isolated slab with 16 metal-atom layers built from bulk P21/c HfO2 in the (110) orientation, zero adsorbate coverage by LDA on r2SCAN+rVV10 geometries (remark: not checked against measurements) → surface energy σ (mean of both faces) 1.72 J/m², energy measured from that of the bulk P21/c monoclinic structure 254.1 meV per cation, magnitude of the vacuum-level offset between the two faces 0.00 eV